Computed values

ferroelectric NaNO2 by HSE06@PBE → calculated minimum direct band gap 4.582 eV; vs expt.: optical gap = 3.14 eV (293 K)
LiNbO2 (lithium niobium oxide) (space group P63/mmc), -1% biaxial strain in the (11-20) plane by HSE06@PBE → calculated minimum direct band gap 2.325 eV
ZrSiO4 (space group Cmmm) by DFT (PBE) → calculated minimum direct band gap 1.401 eV
SrSe2 (strontium selenide) (space group I4/mcm), on the lattice of SrS2 by HSE06@PBE → calculated minimum direct band gap 2.204 eV
Li2NbBiO6 (space group R3), -1% biaxial strain in the (0001) plane by HSE06@PBE → calculated minimum direct band gap 3.059 eV
Sr2CP2Cl2 (space group C2/m), -2% biaxial strain in the (001) plane by PBE0@PBE → calculated minimum direct band gap 3.046 eV
Ba2ZrTiO6 (barium zirconium titanium oxide) (space group P4/mmm) by r2SCAN meta-GGA → calculated minimum direct band gap 2.539 eV
B1 RbF by r2SCAN meta-GGA → calculated minimum direct band gap 6.467 eV; vs expt.: band gap = 10.0 eV (approximate value)
In2Te5 (space group I4/m) by HSE06@PBE → calculated minimum direct band gap 1.338 eV
In4AlPAs4 (space group Cm), -1% biaxial strain in the (010) plane by HSE06@PBE → calculated minimum direct band gap 0.892 eV
SnGeSi14 (space group P-42m) by HSE06@PBE → calculated minimum direct band gap 0.862 eV
InBr3, sheet by HSE06@PBE → calculated minimum direct band gap 4.159 eV